Computed values

formation of [Sb(H₃SiO₄)(OH)₅]⁻ and H₂O from [Sb(OH)₆]⁻ and H₄SiO₄ in aqueous media, ligand, in any protonation state: silicate by LC-ωPBE-D3(BJ)/SMD//B3LYP-D4 with no outer waters (remark: not checked against measurements, and ωB97M-V/SMD's mean absolute error on binding constants is 9.3 log units) → decadic logarithm of K_eq at 25 °C 2.9
aqueous conversion of [MoO₄]²⁻ to [MoO₃(C₆H₅O₃)(OH)]²⁻ by uptake of one neutral C₆H₆O₃ molecule, ligand, in any protonation state: maltolate by r2SCAN-D4/SMD//B3LYP-D4 with no outer waters (remark: not checked against measurements, and ωB97M-V/SMD's mean absolute error on binding constants is 9.3 log units) → decadic logarithm of K_eq at 25 °C -4.6